Simulation summary

Formula, Symmetry, Case, experimental value, Theory, Calculated min. direct gap [eV]
beta-gallium(II) sulfide, "P6₃/mmc, #194", "biaxial ε∥ = -1.5%, (0001) plane", "unstrained GaS (P63/mmc): smallest direct gap = 2.8 eV (298 K, approximate one-photon absorption edge)", HSE06@PBE, 2.940